First-principles data

cubic gallium(III) phosphide, defect pair of gallium-site magnesium and gallium-site silicon, charge 0, Cs symmetry, local vibrational mode: the 3rd highest of 4 found about its light atoms; HSE06 at r2SCAN's lattice; harmonic vibrational frequency (64-site supercell, single k-point) 461 cm⁻¹
β-gallia, defect pair of gallium-site lithium and gallium-site silicon, charge -1, at a 4-fold site of Ga and a 6-fold site of Ga, C1 symmetry, local vibrational mode: the 3rd highest of 4, mainly a stretch of O-Si; PBEsol at r2SCAN's lattice (remark: its lab check passed, but had no case like this); harmonic frequency ω 837 cm⁻¹
monoclinic zirconium oxide, defect pair of zirconium-site aluminum and zirconium-site silicon, charge -1, C1 symmetry, local vibrational mode: the 3rd highest of 3; PBEsol at r2SCAN's lattice (remark: its lab check passed, but had no case like this; may lie within the host's longitudinal optical band); harmonic vibrational frequency (72-site supercell, single k-point) 827 cm⁻¹
Q³ α-cristobalite SiO2(101) surface (4.9 SiOH nm⁻²), band of the Si-Si stretch of Si bonded to three Cl and Si (mixed with the symmetric Si-Cl stretch of Cl bonded to Si; one mode per cell) at the reacting site after the step O-SiMe3* + Si2Cl6 → O-Si(SiCl3)Cl2* + SiMe3Cl (earlier: SiMe3(NMe2) binds at O-H and loses NMe2 as HNMe2; SiCl3 = trichlorosilyl), 1.6 nm² per periodic cell; r2SCAN+rVV10 (remark: such values missed their lab check in r2SCAN+rVV10; the product may have lower forms); harmonic frequency ω 624 cm⁻¹; harmonic frequency with H replaced by D 625 cm⁻¹
hydroxylated α-Al2O3(0001) (15.3 bridging OH/nm²), band of the Hf-O stretch of OH bonded to Hf (one mode per cell) at the reacting site after the step O-H* + O-Hf(OH)3* → (O)2Hf(OH)2* + H2O (earlier: HfCl4 binds at O-H and loses Cl as HCl, then H2O replaces the grafted group's Cl with OH, releasing HCl (three times)), 1.4 nm² per periodic cell; rev-vdW-DF2 (remark: such values missed their lab check in r2SCAN+rVV10; the product may have lower forms); harmonic frequency ω 605 cm⁻¹
wurtzite gallium(III) nitride (space group #186), defect pair of gallium-site lithium and gallium-site manganese, charge 0, Cs symmetry, local vibrational mode: the 3rd highest of 7, mostly of atoms other than the defect's Li, in a phonon gap; HSE06 at r2SCAN's lattice (remark: its lab check passed, but had no case like this); harmonic frequency ω 486 cm⁻¹
pristine Ru(0001), band of the antisymmetric C-H stretch of CH3 bonded to three Ru (2 modes per cell) at the reacting site before the step Me* → CH2* + H* (earlier: Me is adsorbed alone), 1.0 nm² per periodic cell; GGA-PBEsol (remark: such values missed their lab check in r2SCAN+rVV10); intensity-weighted centroid of the harmonic frequencies 2715 cm⁻¹
OH-covered monoclinic HfO2(-111) (2.3 terminal OH nm⁻², 2.3 bridging OH nm⁻²), band of the W-O stretch of O bonded to three Hf and W (mixed with the symmetric Hf-O stretch of O bonded to three Hf and W; one mode per cell) at the reacting site after the step O-H* + WF6 → O-WF5* + HF, 1.3 nm² per periodic cell; rev-vdW-DF2 (remark: such values missed their lab check in r2SCAN+rVV10; other bonds also changed, which the equation doesn't show; the product may have lower forms); harmonic frequency ω 593 cm⁻¹